Calculated properties

[HISS] monoclinic ZrO2 [P21/c], Ir on Zr's site, net spin 3 μB at charge +2 and 2 μB at charge +1 (remark: the spin is unsure; the host also self-traps holes; such barriers missed their lab check, and real ones can be far lower): ΔEb for hole capture, q = +1 (classical, from potential energy curves along the configuration coordinate) = 0.06 eV, Marcus hole-capture barrier, q = +1 = 0.04 eV
[HSE06] rutile SnO₂, Cd dopant on a Sn site (Cd_Sn), spin magnetic moments of 1 and 0 μB in charge states -1 and -2, respectively (remark: from an extrapolated curve; such barriers missed their lab check, and real ones can be far lower): ΔEb for hole capture, q = -2 (classical, from potential energy curves along the configuration coordinate) = 0.22 eV
[HISS] β-Si₃N₄, C-Al pair (C_Si–Al_Si), N↑ − N↓ equivalent to 1 μB at q = 0 and 0 μB at q = -1, higher-lying local minimum at q = 0 (remark: from an extrapolated curve; such barriers missed their lab check, and real ones can be far lower): ΔEb for hole capture, q = -1 (classical, from potential energy curves along the configuration coordinate) = 0.05 eV
[HISS] 4H-SiC, vacancy-Ti pair (V_Si–Ti_Si), Si(h) and Si(k) sites, total magnetization 2 μ_B (q = -2) and 1 μ_B (q = -3) (remark: from an extrapolated curve; such barriers missed their lab check, and real ones can be far lower): classical electron capture barrier at charge -2 from the configuration coordinate diagram = 0.03 eV